First-principles data

Calculations on O3-NaCoO2 (P = 5 GPa) with GW (G0W0 from PBE) yield a calculated smallest direct gap of 1.939 eV.

Calculations on Au1 Ni1 Pd1 Sn1 (P3m1, trigonal) with PBEsol yield a formation energy of 0.13 eV/atom.

With PBEsol, we obtain for As1 Ga1 In1 Sb1 (C2/m, monoclinic) a lattice constant a of 5.939 Å, a lattice constant b of 5.636 Å, a lattice constant c of 6.096 Å, a density of 7.051 g/cm³, a mean distance to the nearest neighbour of 2.818 Å and a β of the conventional cell of 118.4 °.

With PBE, we obtain for Co6 Ga2 Ge1 Mn3 (P-3m1, trigonal) a calculated band gap of 0.00 eV.

With CHGNet 0.3.0 (machine-learned potential), we obtain for orthorhombic NiGe (Pnma) (+1.6% uniaxial strain along [100]) an energy relative to the unstrained cell of 0.602 meV/atom and a uniaxial stress, positive in tension of 0.916 GPa.

With PBE+D3(BJ), we obtain for ordered MoSe1.25Te0.75 (Pm, monoclinic) a shortest distance from Mo to its first shell of neighbours of 2.524 Å and a longest distance from Mo to its first shell of neighbours of 2.710 Å.

Calculations on Co2 Ga5 Ru3 (R-3m, rhombohedral) with SevenNet-0 (machine-learned potential) yield a formation energy of -0.33 eV/atom.

With GFN1-xTB (tight binding), we obtain for 4H-SiC (P63mc) a bulk modulus of 204 GPa. Experiment gives it a bulk modulus of 220 GPa (4H, 300 K, adiabatic, from measured elastic constants).

With r2SCAN, we obtain for F2 Mg1 (Imma, orthorhombic) (initialized in the C2/m phase) (remark: doubtful: it includes the strain energy of another functional's geometry) a formation energy of -3.66 eV/atom. In experiments on F2 Mg1 (P42/mnm), the formation enthalpy is -263.5 kcal/mol (single crystal, 298 K).

With PBE, we obtain for Al1 In1 O3 (P63/mmc, hexagonal) (remark: doubtful) a birefringence (extraordinary less ordinary index) of -0.049.

With PBEsol, we obtain for Ba1 Cd1 O3 Sr1 (Imm2, orthorhombic) (same cell size and shape as BaSrCuO3) a mean distance to the nearest neighbour of 2.166 Å and a mean distance from the Cd site to its 4 nearest neighbours of 2.087 Å.

With HSE03, we obtain for a free-standing 2D crystal of As1 Mn2 P1 Se6 (remark: doubtful) a work function of 5.28 eV.

With PET-OMat-S (machine-learned potential), we obtain for Ge1 Mo1 Si7 W3 (Imm2, orthorhombic) (remark: without LO-TO splitting) a highest zone-center phonon of 416 cm-1.

With LDA, we obtain for a free-standing 2D crystal of Ge1 S6 Sn2 (same cell size and shape as Sn2GeSe6) a calculated band gap of 1.26 eV.

Calculations on C1 O6 Sn2 (C222, orthorhombic) with revPBE (remark: doubtful: it includes the strain energy of another functional's geometry) yield a formation energy of -0.81 eV/atom.

Calculations on CaCd2ZnO4 (P3m1) with PBEsol yield an electron effective mass of 0.19 m_e.

Calculations on SiSn (C2/c) with PBE (remark: without LO-TO splitting) yield a highest zone-center phonon of 457 cm-1.

With LAK, we obtain for In1 La2 O6 Ti1 (P4/mmm, tetragonal) a density of states at the Fermi level of 0.377 states/eV per atom.

Calculations on Bi2AlFeO6 (R3) (+1.5% uniaxial strain along [0001]) with mBJ (remark: not the ground state) yield a largest spin moment on one atom of 4.120 μB.

Calculations on WS3 (Cmce) with LDA yield a hole mass (harmonic mean over directions) of 0.449 m_e.

Calculations on N5 Sc4 Y1 (R-3m, rhombohedral) with PBEsol yield a formation energy of -2.03 eV/atom.

Calculations on nitratine (NaNO3) with r2SCAN (remark: doubtful) yield a hole mass (harmonic mean over directions) of 6.781 m_e.

Calculations on Ta4Ni2B (Fd-3m) with PBE yield a volume of 14.6 Å³/atom.

Calculations on C4 Mo3 Nb3 (P4mm, tetragonal) (P = 2.5 GPa) with r2SCAN yield a change in volume of -0.888 %.

Calculations on Co1 Ni3 Sn4 (R3, rhombohedral) with LDA yield a calculated band gap of 0.00 eV.

With PBE+U, we obtain for B12 Gd1 La1 (P4/mmm, tetragonal) a formation energy of -0.49 eV/atom.

With RPBE, we obtain for Mo1 Tl6 (Fm-3m, cubic) a volume of 29.2 Å³/atom.

Calculations on Ca1 P2 Zr1 (R-3m, rhombohedral) with BLYP yield a bulk modulus of 75 GPa.

With r2SCAN, we obtain for ordered Sn0.5Ge0.5S (R-3m, rhombohedral) (same cell size and shape as SnGeSe2) a calculated band gap of 0.17 eV.

Calculations on Na2MnZnAs2 (P-4m2) with PBE yield a formation energy of -0.41 eV/atom.

With TPSS, we obtain for a free-standing 2D crystal of S2 Sn1 an ionization potential of 6.87 eV.

Calculations on BaSrHf2O6 (P4/mmm) with RPBE yield a calculated band gap of 3.81 eV.